DFT results

formula	symmetry	system	theory	remark	work function [eV]
Mn6CN2	P-31m	(11-20) surface, 4.7 Å film	r²SCAN	doubtful	3.53
WCoPt2 (100)	I4/mmm, no. 139	3.8 Å thin film	r2SCAN+rVV10	-	5.19
WPtNi2	I-4m2	(100) surface, 7.3 Å film	HSE06	-	5.18
La3NTeSe (010)	P21/m, no. 11	4.2 Å thin film	SCAN+rVV10	-	2.36
MgRuO4 (001)	P2/c, no. 13	10.1 Å thin film	optB86b-vdW	-	5.88
MgNbCo2	-	(110) film, ~11 Å thick, outermost Mg replaced by In	PBEsol	-	4.43
HfNi6Ge6 (10-11)	P6/mmm, no. 191	7.6 Å thin film	HSE06	-	4.70
In2Te (100)	C2/m, no. 12	12.9 Å thin film	HSE06	doubtful	4.47
TiNbSi4 (100)	C2/m, no. 12	13.6 Å thin film	LDA	-	4.57
Ni2AgSn4 (10-11)	R-3m, no. 166	10.9 Å thin film	PBEsol	-	4.35
Y2RhSn (100)	P21/m, no. 11	5.8 Å thin film	r2SCAN+D3(BJ)	-	3.87
W2NiP3 (100)	C2/m, no. 12	18.2 Å thin film	mBEEF	-	4.67